First-principles data

The reaction [C3H7O]* + Ru(EtCp)2 → EtCp* + [C3H7O]Ru(EtCp) (Ru(EtCp)2 = bis(ethylcyclopentadienyl)ruthenium) at a full inhibitor layer of isopropanol (bound by iPrOH → C3H7O* + ½ H2; 3.8 per nm²) on pristine Ru(0001) (in-plane cell area 1.57 nm²) was studied in optB88-vdW//r2SCAN+rVV10 (remark: not checked against measurements; the separated products may be too high), where its net reaction energy with reactants and products at infinite separation equals 2.00 eV.
AlO* + * → Al* + O* on Mo(111), with * a surface site was studied in optB88-vdW//rev-vdW-DF2 (remark: this method puts whole depositions too far uphill), where its reaction energy with each species adsorbed separately equals 0.08 eV.